Within r2SCAN+U, CoTiF6 (space group R-3) is found to have a formation energy of -3.2 eV per atom. Within DFT-r2SCAN, SrHgCd (space group P6$_{3}$/mmc, no. 194) is found to have a formation energy of -0.5 eV per atom. Mn$_{2}$RhGe$_{2}$ (space group P$\bar{6}$m2, no. 187) was studied in a learned potential, which relaxed it where DFT didn't, where its volume, as a learned potential alone relaxes it equals 16.04 Å³ per atom, its formation energy, as a learned potential alone relaxes it equals -0.239 eV per atom and its energy above rivals, as a learned potential alone relaxes it equals 114 meV per atom. Within r2SCAN+U, MgCrVO$_{4}$ (space group P4$_{1}$22, no. 91) (element: Li) is found to have a largest strain on filling it with Li of 0.9 %, a mean voltage of filling it with Li of 1.33 V and a capacity on filling it with Li of 135 mAh/g. Within DFT-r2SCAN, V$_{3}$GeN (space group Cmcm, no. 63) is found to have a net magnetic moment of 0.0 μB per atom. Within r2SCAN+rVV10, KCu$_{4}$Se$_{3}$ (space group P4/mmm, no. 123) is found to have a volume of 19 Å³ per atom. LaBiIrO$_{6}$ (space group P2$_{1}$, no. 4) was studied in DFT-r2SCAN, where its net magnetic moment equals 0.0 μB per atom. Within r2SCAN+U, SrCaVO4 (space group P4/nmm) is found to have a density of 4.51 g/cm³. Within DFT-r2SCAN, CoBO$_{3}$ (space group R$\bar{3}$c, no. 167) is found to have a formation energy of -1.9 eV per atom. hafnium nickel tin (space group P6$_{3}$mc, no. 186) (spin-paired calculation) was studied in DFT-r2SCAN, where its shear modulus equals 75 GPa and its Young's modulus equals 188 GPa. As measured, HfNiSn (half-Heusler, F-43m) has a shear modulus of 65.9 GPa (isotropic polycrystal, printed as c44, RUS) and a Young's modulus of 161.1 GPa (polycrystal, RUS). Within PBE+U, Tl2NiMnCl6 (space group P4/mmm) is found to have a formation energy of -1.2 eV per atom. MnFe$_{2}$P (space group I$\bar{4}$, no. 82) was studied in DFT-r2SCAN, where its largest atomic moment equals 2.83 μB, its magnetisation equals 1.93 T, its size of the spin polarisation at Fermi level equals 40 % and its lead of parallel spins over the best other order equals 37 meV per magnetic atom. Within DFT-PBE, TlCrCl$_{3}$ (space group C2/c, no. 15) is found to have a calculated band gap of 0.8 eV. KLi$_{2}$LaBi$_{2}$ (space group P$\bar{3}$m1, no. 164) was studied in DFT-r2SCAN, where its formation energy equals -0.9 eV per atom. goethite (FeO(OH)) (space group Pnma) was studied in r2SCAN+U, where its formation energy equals -1.5 eV per atom. In the lab, it shows a formation enthalpy of -133.6 kcal/mol (α, goethite). Within r2SCAN+rVV10, HgTi$_{2}$N$_{2}$Cl$_{4}$ (space group Pc, no. 7) is found to have a density of 4.27 g/cm³, an energy above competing phases of 36 meV/atom and a cohesive energy of 4.35 eV/atom. Within DFT-r2SCAN, ScMnGa (space group Imma, no. 74) is found to have a volume of 17 Å³ per atom. LiEu$_{2}$N (space group R$\bar{3}$m, no. 166) was studied in DFT-r2SCAN, where its net magnetic moment equals 3.7 μB per atom. Within r2SCAN+rVV10, holmium oxychloride (space group R$\bar{3}$m, no. 166) is found to have a density of 6.38 g/cm³ and an energy above competing phases of -116 meV/atom. Within DFT-PBE, Na2LiNiH6 (space group Fm-3m) is found to have a net magnetic moment of 0.0 μB per atom. Li$_{10}$Ca$_{2}$O$_{7}$ (space group P$\bar{3}$m1, no. 164) was studied in PBEsol, fully quasi-harmonic, where its mean linear thermal expansion at 300 K in the full quasi-harmonic approximation by PBEsol equals 22.2 10⁻⁶/K. B1 thorium monoantimonide(1 0 0) surface was studied in r2SCAN+rVV10, where its work function equals 3.5 eV. MgZr$_{2}$In$_{7}$ (space group P4/m, no. 83) was studied in DFT-r2SCAN, where its shear modulus equals 21 GPa and its Young's modulus equals 57 GPa. Sr2FeSnO6 (space group I4/m, #87) was studied in r2SCAN+U, where its largest atomic moment equals 3.41 μB, its magnetisation equals 0.38 T, its size of the spin polarisation at Fermi level equals 100 % and its lead of parallel spins over the best other order equals 17 meV per magnetic atom. MgCoNi2B2 (space group P62) was studied in DFT-r2SCAN, where its density equals 6.31 g/cm³, its cohesive energy equals 5.03 eV/atom and its states at Fermi level equals 0.318 per eV per atom. CrRe$_{3}$B$_{2}$ (space group Pmc2$_{1}$, no. 26) was studied in DFT-r2SCAN, where its net magnetic moment equals 0.0 μB per atom. low-cristobalite aluminum phosphate was studied in diffusion Monte Carlo on cohesion (with LDA's fixed nodes, against r2SCAN), where its correction by diffusion Monte Carlo to the cohesive energy equals -0.02 eV per atom. Cs$_{2}$RbMnCl$_{6}$ (space group P$\bar{1}$, no. 2) was studied in r2SCAN+rVV10, where its volume equals 31 Å³ per atom. Within DFT-HSE06, BaSmMn2O5 (space group P4/mmm) is found to have a formation energy of -2.6 eV per atom. SrIr$_{2}$In$_{3}$ (space group P6/mmm, no. 191) was studied in DFT-r2SCAN, where its density equals 10.02 g/cm³, its energy above competing phases equals 143 meV/atom, its cohesive energy equals 4.15 eV/atom and its states at Fermi level equals 0.53 per eV per atom. Ba2Mg(BO3)2 (space group R-3m) was studied in r2SCAN+rVV10, where its density equals 5.13 g/cm³, its energy above competing phases equals -54 meV/atom and its cohesive energy equals 6.35 eV/atom. Within r2SCAN+U, Na2VO3 (space group Fddd) (remark: the magnetic order is undecided) is found to have a net magnetic moment of 0.2 μB per atom.